| crystal | symmetry | case | functional | remark | result |
|---|---|---|---|---|---|
| CsAgO | I4/mmm, no. 139 | Ag interstitial (Ag_i) | HSE06 hybrid DFT | - | transition level above valence band (+1/0) 0.72 eV; transition level below conduction band (+1/0) 2.03 eV; transition level above valence band (0/-1) 2.08 eV; transition level below conduction band (0/-1) 0.67 eV |
| La3Cu3Bi4 | I-43d, no. 220 | vanadium atom occupying a Cu lattice site | r2SCAN+rVV10 with HSE06 band edges | further charges may be stable | transition level above valence band (0/-1) 0.17 eV; transition level below conduction band (0/-1) 0.37 eV |